Calculated properties

## a-Ga-Zn-O (cation ratio Ga:Zn = 2:1), Ga atom (bonded to 4 O; 2.67 Å from the defect) at an O vacancy (charge +2; the missing O was bonded to 3 Ga; nearest metals Ga at 2.3 Å, Ga at 2.4 Å, Ga at 2.7 Å, Zn at 2.9 Å and Ga at 3.1 Å)
r²SCAN results
remark: not checked against measurements; a learned potential made the glass; includes a lasting rearrangement of the glass; without the cell's charged background, about 0.2 eV higher per unit of positive charge; with the core hole its sign may differ
initial-state Ga 1s binding-energy shift (relative to its element's mean in the defect-free film): 0.58 eV
initial-state Ga 1s binding-energy shift (relative to the same atom without the defect): 0.68 eV

## amorphous In-Ga-Zn oxide (In:Ga:Zn = 1:3:6), Ga atom (with a share of the trapped electrons; neighbours O at 1.87, 1.99, 2.00 and 2.07 Å; nearest metal Ga at 2.47 Å; 2.6 Å from the defect) at interstitial H (charge -1; as a hydroxyl; nearest metals Zn at 2.4 Å, In at 2.6 Å, Ga at 2.6 Å, Ga at 2.6 Å and Zn at 2.7 Å)
r²SCAN results
remark: not checked against measurements; a learned potential made the glass; metals trap two of the electrons, and in HSE06 such forms are almost never as stable as charge +1; without the cell's charged background, about 0.2 eV higher per unit of positive charge; with the core hole its sign may differ
initial-state Ga 1s binding-energy shift (relative to its element's mean in the defect-free film): 0.11 eV
initial-state Ga 1s binding-energy shift (relative to the same atom without the defect): 0.03 eV

## amorphous oxide with a metal composition of In:Ga:Zn = 1:4:1, Ga atom (with a share of the trapped electrons; neighbours O at 1.88, 1.92 and 1.94 Å; nearest metal Ga at 2.56 Å; 1.84 Å from the defect) at an O vacancy holding one H (charge -1; as H on metal; the missing O was bonded to 3 Ga and 1 Zn; nearest metals Ga at 1.5 Å, Ga at 1.8 Å, Zn at 2.2 Å, Ga at 2.4 Å and Zn at 3.4 Å)
r²SCAN results
remark: not checked against measurements; a learned potential made the glass; it may ionize in a larger cell; metals trap two of the electrons, and in HSE06 such forms are almost never as stable as charge +1; without the cell's charged background, about 0.2 eV higher per unit of positive charge; with the core hole its sign may differ
initial-state Ga 1s binding-energy shift (relative to its element's mean in the defect-free film): -0.34 eV
initial-state Ga 1s binding-energy shift (relative to the same atom without the defect): 0.07 eV

## amorphous In-Ga oxide (In:Ga = 2:1), Ga atom (bonded to 4 O; 3.89 Å from the defect) at interstitial H (charge -1; as H on metal; nearest metals In at 1.8 Å, In at 2.0 Å, Ga at 2.4 Å, Ga at 3.3 Å and Ga at 3.6 Å)
r²SCAN results
remark: not checked against measurements; a learned potential made the glass; usually not the lowest form at this charge; without the cell's charged background, about 0.2 eV higher per unit of positive charge; with the core hole its sign may differ
initial-state Ga 1s binding-energy shift (relative to its element's mean in the defect-free film): 0.19 eV
initial-state Ga 1s binding-energy shift (relative to the same atom without the defect): -0.31 eV

## a-In-Ga-O (cation ratio In:Ga = 1:5), Ga atom (bonded to 5 O; to 4 O without the defect; 2.72 Å from the defect) at interstitial H (charge -1; as a hydroxyl; nearest metals Ga at 2.4 Å, Ga at 2.5 Å, Ga at 2.5 Å, Ga at 2.7 Å and Ga at 2.8 Å)
r²SCAN results
remark: not checked against measurements; a learned potential made the glass; metals trap two of the electrons, and in HSE06 such forms are almost never as stable as charge +1; without the cell's charged background, about 0.2 eV higher per unit of positive charge; with the core hole its sign may differ
initial-state Ga 1s binding-energy shift (relative to its element's mean in the defect-free film): 0.03 eV
initial-state Ga 1s binding-energy shift (relative to the same atom without the defect): -0.41 eV

## amorphous Ga2O3, Ga atom (bonded to 4 O; 2.90 Å from the defect) at interstitial H (charge -1; as H on metal; nearest metals Ga at 1.6 Å, Ga at 2.8 Å, Ga at 2.9 Å, Ga at 3.0 Å and Ga at 3.2 Å)
r²SCAN results
remark: not checked against measurements; a learned potential made the glass; usually not the lowest form at this charge; without the cell's charged background, about 0.2 eV higher per unit of positive charge; with the core hole its sign may differ
initial-state Ga 1s binding-energy shift (relative to its element's mean in the defect-free film): 0.14 eV
initial-state Ga 1s binding-energy shift (relative to the same atom without the defect): -0.23 eV

## a-Ga-Zn-O (cation ratio Ga:Zn = 5:1), Ga atom (bonded to 5 O; 3.07 Å from the defect) at interstitial H (charge +1; as a hydroxyl; nearest metals Ga at 2.4 Å, Ga at 2.4 Å, Ga at 2.8 Å, Ga at 3.0 Å and Ga at 3.1 Å)
r²SCAN results
remark: not checked against measurements; a learned potential made the glass; without the cell's charged background, about 0.2 eV higher per unit of positive charge; with the core hole its sign may differ
initial-state Ga 1s binding-energy shift (relative to its element's mean in the defect-free film): 0.08 eV
initial-state Ga 1s binding-energy shift (relative to the same atom without the defect): 0.24 eV

## amorphous Ga-Zn oxide (Ga:Zn = 1:1), Ga atom (bonded to 4 O; 2.82 Å from the defect) at interstitial H (charge -1; as H on metal; nearest metals Zn at 1.7 Å, Ga at 1.8 Å, Zn at 2.6 Å, Ga at 2.7 Å and Zn at 2.7 Å)
r²SCAN results
remark: not checked against measurements; a learned potential made the glass; usually not the lowest form at this charge; without the cell's charged background, about 0.2 eV higher per unit of positive charge; with the core hole its sign may differ
initial-state Ga 1s binding-energy shift (relative to its element's mean in the defect-free film): -0.11 eV
initial-state Ga 1s binding-energy shift (relative to the same atom without the defect): -0.17 eV